{"formula": "Mo-O bond breaking by HCl(aq) in MoO3 modeled as a MoO2(OH)-OMoO2OH cluster", "case": "3 further explicit waters, etchant at 1 mol/L, its parts already together, a path on which the metal first binds the new group", "xc": "ωB97M-V/SMD//B3LYP-D4", "remark": "this method missed its lab check; includes the metal's uptake of water; the metal may hold too few waters; forms with a further bridge, which can be much lower, were left out", "ΔE_elec of the reactant complex vs. separated reactants [kJ mol⁻¹]": -85.7, "Eel(TS1, Mo-Cl formation) − Eel(separated reactants) [kJ mol⁻¹]": -69.1, "Eel(intermediate) − Eel(separated reactants) with the bond intact and a new non-H2O ligand on the metal [kJ mol⁻¹]": -90.7, "relative electronic energy of transition state 2 (Mo-O scission and H transfer, separated reactants as zero) [kJ mol⁻¹]": -44.9, "electronic energy of the product complex relative to the isolated reactants [kJ mol⁻¹]": -64.2}
{"formula": "Si–N bond rupture upon H3PO4 attack on the silicon nitride model compound SiF3-N(SiH3)2 in aqueous media", "case": "no further explicit waters, etchant at 1 mol/L, associative path", "xc": "ωB97M-V/SMD//B3LYP-D4", "remark": "this method missed its lab check", "ΔE_elec of the reactant complex vs. separated reactants [kJ mol⁻¹]": -25.0, "Eel(TS1, Si-O formation) − Eel(separated reactants) [kJ mol⁻¹]": -28.0, "electronic energy ΔE of the first intermediate (an adduct) with the separated reactants as zero [kJ mol⁻¹]": -37.4, "electronic energy of TS2 (H transfer) relative to the separated reactants [kJ mol⁻¹]": -5.5, "electronic energy of the adduct intermediate IM2 with respect to the separated reactants [kJ mol⁻¹]": -50.5, "E_elec(TS3, Si–N cleavage) − ΣE_elec(isolated reactants) [kJ mol⁻¹]": -30.8}